{"compound": "Sn4Se2STe", "space_group": "Cmmm, no. 65", "method": "SevenNet-l3i5 (machine-learned potential)", "ΔE_f [eV/atom]": -0.39}
{"compound": "BaAg4As2", "space_group": "R-3m", "method": "OFR2", "ΔE_f [eV/atom]": -0.37}
{"compound": "KCo2As2", "space_group": "I4/mmm", "method": "GGA-PBEsol", "ΔE_f [eV/atom]": -0.41}
{"compound": "W2TiMoTe8", "space_group": "Pmm2", "method": "r2SCAN+rVV10", "ΔE_f [eV/atom]": -0.27}